First-principles data

According to PBE0-D3(BJ)//ωB97X-D3(BJ), the gas-phase dissociation LaCl2(NMe2) → LaCl2 + NMe2 (remark: not checked against measurements) has a bond cleavage energy at 0 K of 3.60 eV.

According to ωB97M-V//ωB97X-D3(BJ), the gas-phase dissociation CH2NH2 → NH2CH + H (parent molecule: aminomethyl radical) (remark: not checked against measurements) has a bond cleavage energy at 0 K of 3.07 eV.

At the r²SCAN-D4//ωB97X-D3(BJ) level, the dissociation of W(O)H into WH and O in the gas phase (remark: not checked against measurements) shows a bond cleavage energy at 0 K of 7.22 eV.

According to PBE0-D3(BJ)//ωB97X-D3(BJ), the gas-phase dissociation dmae → (CH3)2NCH2CH2 + O (parent molecule: 2-dimethylaminoethoxyl radical) (remark: not checked against measurements) has a bond cleavage energy at 0 K of 4.09 eV.

According to CCSD(T)//ωB97X-D3(BJ), the gas-phase dissociation MeCN → CMe + N (parent molecule: acetonitrile) (remark: not checked against measurements) has a bond cleavage energy at 0 K of 9.14 eV.

According to ωB97M-V//ωB97X-D3(BJ), the gas-phase dissociation Mo(EtCp)(CO)2 → Mo(EtCp)(CO) + CO (remark: not checked against measurements) has a bond cleavage energy at 0 K of 1.95 eV.

According to B2GP-PLYP-D3(BJ)//ωB97X-D3(BJ), the gas-phase dissociation Zn(NMe2) → Zn + NMe2 (remark: not checked against measurements) has a bond cleavage energy at 0 K of 0.43 eV.

According to CCSD(T)//ωB97X-D3(BJ), the gas-phase dissociation SnH2(PMe3) → SnH2 + PMe3 (remark: not checked against measurements) has a bond cleavage energy at 0 K of 1.15 eV.

According to ωB97M-V//ωB97X-D3(BJ), the reaction BCl(OH)2(g) → BCl(OH)(g) + OH(g) (remark: not checked against measurements) has a bond cleavage energy at 0 K of 6.34 eV.

According to PBE0-D3(BJ)//ωB97X-D3(BJ), the gas-phase dissociation n-C3F7OCF=CF2 → CF3CFCF2OCFCF2 + F (parent molecule: perfluoro(propyl vinyl ether)) (remark: not checked against measurements) has a bond cleavage energy at 0 K of 4.79 eV.

At the B2GP-PLYP-D3(BJ)//ωB97X-D3(BJ) level, the reaction C2H5I(g) → CH2I(g) + CH3(g) (parent molecule: iodoethane) (remark: not checked against measurements) shows a bond cleavage energy at 0 K of 3.73 eV.

At the ωB97M-V//ωB97X-D3(BJ) level, the gas-phase dissociation SiHEt2 → SiEt2 + H (remark: not checked against measurements) shows a bond cleavage energy at 0 K of 2.67 eV.